GGA-PBEsol predicts that rhombohedral CsGeF3 (#161) has an elastic stiffness coefficient c13 of 3.87 GPa, an elastic stiffness coefficient c33 of 31.79 GPa, an elastic stiffness coefficient c44 of 3.41 GPa, a Poisson's ratio from the Hill-averaged bulk and shear moduli of 0.329, a longitudinal sound speed in the polycrystalline material of 1.988 km s⁻¹ and an isotropic aggregate VS of 1.004 km s⁻¹.

HSE06 gives Y2Ru2Zn (Immm) (+2.4% shear strain between [010] and [100]) a computed bandgap of 0.00 eV.

r2SCAN+SOC predicts that cubic ScMnRhPt (#216) has an electronic DOS in a window of about ±0.2 eV centered on the Fermi energy of 0.338 states/eV per atom, a largest single-site spin moment (m_max) of 4.110 μB and a maximum magnitude of the site-projected orbital moment of 0.045 μB.

HSE06+D3(BJ) predicts that Bi4Se2S (R-3m) has a formation energy per atom of -0.31 eV atom⁻¹.

r²SCAN gives ScLaPt2Al2 (P-3m1) (at 12 GPa) (remark: without LO-TO splitting) a highest phonon wavenumber at q = 0 (without LO–TO splitting) of 368 cm-1.

rVV10 gives rhombohedral MgPt3S8 (#166) an electronic DOS in a window of about ±0.4 eV centered on the Fermi energy of 0.465 states/eV per atom, an elastic stiffness coefficient c11 of 125.8 GPa, an elastic stiffness coefficient c12 of 50.42 GPa, an elastic stiffness coefficient c13 of 23.83 GPa, an elastic stiffness coefficient c33 of 76.87 GPa and an elastic stiffness coefficient c44 of -3.04 GPa.

HSE06+D3 gives monoclinic ordered BBr0.5I2.5 (#6) (under 2 GPa) an average volume per atom of 33.0 A^3/atom.

r2SCAN+SOC predicts that orthorhombic ordered Ta0.75Nb0.25VAl (#25) has an electronic DOS in a window of about ±0.4 eV centered on the Fermi energy of 0.774 states/eV per atom and a formation energy referenced to the Imma phases of TaVAl and NbVAl of 1.225 meV/atom.